Calculated properties

DFT-r2SCAN run on GaCu2La3 in Cmmm finished: density = 6.76 g/cm³
DFT-r2SCAN run on beta-Rb2CO3 in Pnma (remark: elastically unstable) finished: density = 3.45 g/cm³ [measured: Rb2CO3 (P21/c): density = 3.47 g/cm³]
DFT-r2SCAN run on VRu4Ge3 in I4/mmm finished: density = 10.3 g/cm³
r²SCAN+rVV10 run on WMo2Te4Se2 in P3m1 finished: density = 7.82 g/cm³
DFT-r2SCAN run on Ga3IrCo2Hf3 in P-62m finished: density = 12.4 g/cm³
DFT-r2SCAN run on GaNb4S8 in F-43m finished: density = 4.59 g/cm³
DFT-r2SCAN run on Sn3Rh4La2Ca in P-4m2 finished: density = 8.07 g/cm³
DFT-r2SCAN run on MnCr2Si6 in C222 finished: density = 5.21 g/cm³
DFT-r2SCAN run on Sn3AgCu4La2 in P-4m2 finished: density = 7.88 g/cm³
DFT-r2SCAN run on Y3RhIr2 in P4/mmm finished: density = 10.5 g/cm³
DFT-r2SCAN run on Sn2Ga2In in P4/mbm finished: density = 6.80 g/cm³
DFT-r2SCAN run on Sn3Au4Ba2Ge in P-4m2 finished: density = 9.69 g/cm³
r²SCAN+U run on Mo5O12F3 in P1 finished: density = 4.23 g/cm³ [measured: MoO2.4F0.6 (alloy, ReO3 type, Pm-3m): density = 4.11 g/cm³ (observed density)]
DFT-r2SCAN run on Co11Tm3B4 in P6/mmm finished: density = 9.59 g/cm³
DFT-r2SCAN run on OsNa2O4 in P-62m finished: density = 6.06 g/cm³
DFT-r2SCAN run on Zr4MnNi in I422 (remark: elastically unstable) finished: density = 6.90 g/cm³
DFT-r2SCAN run on ZnFe9Si2 in I4/mmm finished: density = 7.48 g/cm³
DFT-r2SCAN run on NiHf3 in Pm-3n (remark: elastically unstable) finished: density = 13.1 g/cm³
DFT-r2SCAN run on La2Pt3CuSb4 in P-4m2 finished: density = 10.3 g/cm³
DFT-r2SCAN run on Ca2Si3 in Cmcm finished: density = 2.51 g/cm³
r²SCAN+rVV10 run on I2AsF6 in C2/m finished: density = 4.31 g/cm³
r²SCAN+U run on NbWO5 in C2/c finished: density = 6.91 g/cm³
DFT-r2SCAN run on Ba2Cu5Si4 in C2/m (remark: elastically unstable) finished: density = 5.42 g/cm³
DFT-r2SCAN run on In5Zr4Mg in P4/mmm finished: density = 7.26 g/cm³
DFT-r2SCAN run on BaPdAuSn2 in P4/nmm finished: density = 8.90 g/cm³
DFT-r2SCAN run on NpOs2Si2 in I4/mmm finished: density = 13.2 g/cm³
DFT-r2SCAN run on Al3Pd2RhHf3 in P-62m finished: density = 10 g/cm³
r²SCAN+rVV10 run on Cu3(TeO3)2F2 in C2/m finished: density = 5.16 g/cm³
DFT-r2SCAN run on Rh4RuCo in Pmmm finished: density = 11.9 g/cm³
DFT-r2SCAN run on Sn4Ga4Ba3 in Immm finished: density = 5.91 g/cm³
DFT-r2SCAN run on MnMoWTi in F-43m finished: density = 10.9 g/cm³
r²SCAN+rVV10 run on AlInCl4 in Pnma finished: density = 2.78 g/cm³